DFT results

amorphous Ga-Zn mixed oxide with a molar Ga-to-Zn ratio of 5:1, O atom (bonded to 2 Ga and 1 Zn; 3.11 Å from the defect) at an O vacancy (charge +2; the missing O was bonded to 3 Ga and 1 Zn; nearest metals Ga at 2.1 Å, Ga at 2.3 Å, Ga at 2.8 Å, Zn at 2.9 Å and Ga at 3.1 Å) | LAK on r2SCAN geometries (remark: such values missed their lab check; a learned potential made the glass; includes a lasting rearrangement of the glass; the sign means little, as η is near 1) | ¹⁷O quadrupolar coupling constant C_Q: -5.88 MHz
In$_2$O$_3$ in the amorphous phase, O atom (bonded to 4 In; 3.76 Å from the defect) at an O vacancy holding two H (charge +2; as one H on metal and a hydroxyl; the missing O was bonded to 4 In; nearest metals In at 2.0 Å, In at 2.1 Å, In at 2.7 Å, In at 2.8 Å and In at 3.8 Å) | LAK on r2SCAN geometries (remark: such values missed their lab check; a learned potential made the glass) | ¹⁷O quadrupolar coupling constant C_Q: -2.79 MHz
amorphous In-Zn mixed oxide with a molar In-to-Zn ratio of 5:1, O atom (bonded to 4 In at 2.07 to 2.20 Å), defect-free, quenched sample 1 | r2SCAN meta-GGA (remark: such values missed their lab check; a learned potential made the glass) | ¹⁷O quadrupolar coupling constant C_Q: -2.94 MHz | η$_Q$: 0.62
amorphous mixed oxide of indium, gallium and zinc in the atomic proportions 2:2:1, O atom (bonded to 3 In at 2.08 to 2.14 Å), defect-free, quenched sample 5 | HSE06 on r2SCAN geometries (remark: such values missed their lab check; a learned potential made the glass) | ¹⁷O quadrupolar coupling constant C_Q: 6.45 MHz
amorphous mixed oxide of indium, gallium and zinc in the atomic proportions 1:2:1, O atom (bonded to 1 In, 1 Ga and 1 Zn; 2.98 Å from the defect) at an O vacancy (charge +2; the missing O was bonded to 2 Ga and 1 Zn; nearest metals Zn at 2.2 Å, Ga at 2.3 Å, Ga at 2.6 Å, Zn at 3.3 Å and Zn at 3.5 Å) | LAK on r2SCAN geometries (remark: such values missed their lab check; a learned potential made the glass) | ¹⁷O quadrupolar coupling constant C_Q: -3.95 MHz
InGaZnO$_4$ in the amorphous phase, O atom (bonded to 1 Ga and 2 Zn; to 1 Ga and 3 Zn without the defect; 1.98 Å from the defect) at interstitial H (charge -1; as a hydroxyl; nearest metals Ga at 2.5 Å, Ga at 2.5 Å, Zn at 2.6 Å, Zn at 3.0 Å and In at 3.3 Å) | r2SCAN meta-GGA (remark: such values missed their lab check; a learned potential made the glass; it may ionize in a larger cell; metals trap two of the electrons, and in HSE06 such forms are almost never as stable as charge +1; includes a lasting rearrangement of the glass) | ¹⁷O quadrupolar coupling constant C_Q: 4.09 MHz | η$_Q$: 0.68
amorphous Ga-Zn mixed oxide with a molar Ga-to-Zn ratio of 1:5, O atom (neighbours Ga at 1.91 Å (which has 4 O), Zn at 1.92 Å (4 O), Zn at 1.97 Å (3 O), Zn at 2.06 Å (3 O); 2.77 Å from the defect) at an O vacancy (charge 0; the missing O was bonded to 4 Zn; nearest metals Zn at 1.6 Å, Zn at 1.7 Å, Zn at 1.7 Å, Zn at 1.9 Å and Zn at 3.7 Å) | r2SCAN meta-GGA (remark: such values missed their lab check; a learned potential made the glass) | ¹⁷O quadrupolar coupling constant C_Q: -3.61 MHz | η$_Q$: 0.53
amorphous mixed oxide of indium, gallium and zinc in the atomic proportions 4:2:3, O atom (bonded to 3 In and 1 Ga; to 2 In and 1 Ga without the defect; 2.85 Å from the defect) at an O vacancy (charge 0; the missing O was bonded to 1 In, 1 Ga and 1 Zn; nearest metals In at 1.4 Å, Zn at 1.9 Å, Zn at 2.7 Å, Ga at 3.1 Å and In at 3.4 Å) | r2SCAN meta-GGA (remark: such values missed their lab check; a learned potential made the glass) | ¹⁷O quadrupolar coupling constant C_Q: -2.88 MHz | η$_Q$: 0.15
amorphous Ga2O3, O atom (bonded to 3 Ga at 1.83 to 2.02 Å), defect-free, quenched sample 2 | LAK on r2SCAN geometries (remark: such values missed their lab check; a learned potential made the glass) | ¹⁷O quadrupolar coupling constant C_Q: 5.36 MHz
amorphous mixed oxide of indium, gallium and zinc in the atomic proportions 3:1:2, O atom (bonded to 1 In, 1 Ga and 2 Zn at 1.91 to 2.14 Å), defect-free, quenched sample 6 | r2SCAN meta-GGA (remark: such values missed their lab check; a learned potential made the glass) | ¹⁷O quadrupolar coupling constant C_Q: 3.14 MHz | η$_Q$: 0.29
amorphous mixed oxide of indium, gallium and zinc in the atomic proportions 2:3:1, O atom (bonded to 1 In, 2 Ga and 1 Zn; 3.48 Å from the defect) at an O vacancy holding two H (charge 0; as two H on metals; the missing O was bonded to 2 In, 1 Ga and 1 Zn; nearest metals In at 1.8 Å, Ga at 2.1 Å, Zn at 2.4 Å, In at 2.4 Å and In at 3.4 Å) | HSE06 on r2SCAN geometries (remark: such values missed their lab check; a learned potential made the glass) | ¹⁷O quadrupolar coupling constant C_Q: 4.39 MHz
amorphous In-Ga mixed oxide with a molar In-to-Ga ratio of 1:5, O atom (bonded to 1 In and 2 Ga; 3.19 Å from the defect) at an O vacancy holding one H (charge +1; as H on metal; the missing O was bonded to 1 In and 2 Ga; nearest metals Ga at 1.8 Å, In at 2.2 Å, Ga at 2.3 Å, Ga at 3.4 Å and Ga at 3.7 Å) | HSE06 on r2SCAN geometries (remark: such values missed their lab check; a learned potential made the glass) | ¹⁷O quadrupolar coupling constant C_Q: 3.61 MHz
amorphous In-Ga-Zn oxide (In:Ga:Zn = 1:1:2), O atom (bonded to 1 In, 1 Ga and 2 Zn; 3.42 Å from the defect) at an O vacancy (charge +2; the missing O was bonded to 1 In and 3 Zn; nearest metals Zn at 2.0 Å, Zn at 2.0 Å, Zn at 2.3 Å, In at 2.4 Å and In at 3.3 Å) | LAK on r2SCAN geometries (remark: such values missed their lab check; a learned potential made the glass; includes a lasting rearrangement of the glass) | ¹⁷O quadrupolar coupling constant C_Q: 2.88 MHz
amorphous In-Zn mixed oxide with a molar In-to-Zn ratio of 1:1, O atom (bonded to 2 In and 2 Zn; 2.87 Å from the defect) at interstitial H (charge +1; as a hydroxyl; nearest metals Zn at 2.2 Å, Zn at 2.4 Å, Zn at 2.5 Å, In at 2.6 Å and In at 2.7 Å) | LAK on r2SCAN geometries (remark: such values missed their lab check; a learned potential made the glass; includes a lasting rearrangement of the glass) | ¹⁷O quadrupolar coupling constant C_Q: 1.50 MHz
amorphous mixed oxide of indium, gallium and zinc in the atomic proportions 5:1:3, O atom (bonded to 4 Zn at 1.92 to 2.03 Å), defect-free, quenched sample 4 | r2SCAN with semicore states (remark: such values missed their lab check; a learned potential made the glass) | ¹⁷O quadrupolar coupling constant C_Q: 1.66 MHz
amorphous In-Ga-Zn oxide (In:Ga:Zn = 10:1:1), O atom (bonded to 3 In and 1 Zn; 3.59 Å from the defect) at interstitial H (charge +1; as a hydroxyl; nearest metals In at 2.5 Å, In at 2.6 Å, Zn at 2.8 Å, In at 3.1 Å and Ga at 3.3 Å) | HSE06 on r2SCAN geometries (remark: such values missed their lab check; a learned potential made the glass) | ¹⁷O quadrupolar coupling constant C_Q: 3.08 MHz